First-principles data

F6Mg2NaRb [P4/mmm, tetragonal] / DFT-LDA (remark: doubtful: it includes the strain energy of another functional's geometry) / ΔE_f: -3.44 eV/atom
Zn2HfSnO6 [R3] / GGA-PBE / ΔE_f: -2.04 eV/atom
1T-hafnium disulfide [P-3m1, trigonal], +1.5% (0001) biaxial strain / PBE0 / calculated minimum direct band gap: 3.360 eV
CoCl2, sheet / DFT-LDA (remark: without LO-TO splitting) / highest Γ-point phonon frequency: 279 cm^-1
MnFePd2 [P4/mmm] / GGA-PBE (remark: not the ground state; doubtful) / magnetic moment per atom: 1.90 μ_B/atom
Ga3AsBi2 [Imm2] / GGA-PBEsol / density ρ: 6.827 g cm⁻³ / mean nearest-neighbor separation: 2.556 Å / unit-cell parameter a: 4.308 Å / cell parameter along the b axis: 12.96 Å / cell length c: 6.117 Å / mean Bi-site bond distance (CN = 4): 2.726 Å
fluorite-type silica [Fm-3m, cubic] / PBE+D3 (remark: doubtful: it includes the strain energy of another functional's geometry) / energy relative to the P43212 phase: 1052 meV per atom
Cs2O12SrV4 [P4/mmm, tetragonal], uniaxial strain ∥ [001]: -3% / GGA-PBEsol / hole effective mass m_h* harmonically averaged over directions: 2.352 m_e / strain energy per atom: 3.582 meV per atom / uniaxial stress (+ tensile, − compressive): -1.972 GPa